Ag2ZnGeTe4 (No. 82), temperature: 300 / derived from AMSET without the carriers' screening of phonons (r2SCAN's bands fitted to HSE06's, with spin-orbit coupling), and from the phonons' Boltzmann equation (r2SCAN+rVV10) / maximum n-type thermoelectric figure of merit at 300 K using the computed κL: 0.34
lithium niobite (LiNbO2) / HSE06 / calculated minimum direct band gap: 2.41 eV / calculated Eg (with SOC): 2.35 eV
Ni2GaAs (Pmn21), spin-orbit: if heavy / phonons alone in r2SCAN, at 300 K / phonon-limited electrical resistivity at 300 K (r2SCAN, including any spin-orbit correction): 15.03 μΩ-cm / r2SCAN electron mean free path at 300 K, including any spin-orbit correction: 10.2 nm
ZnIn4ON4(100) (No. 36) / r2SCAN+rVV10 / specific surface energy: 1.37 J/m2
Sc7O2N5 (No. 71) / r2SCAN / cell volume per atom: 11.2 Å3/atom
Na2BiSbSe4 (No. 14) / r2SCAN / D_calc: 5.38 g/cm^3 / E_coh per atom: 2.93 eV/atom
Nb2V4O9 (No. 165) / r2SCAN+U / compression modulus: 177 GPa
Si17C18 (R3) / a fit to the RPA's screening (on r2SCAN's bands) / inverse screening radius: 1.42 Å⁻¹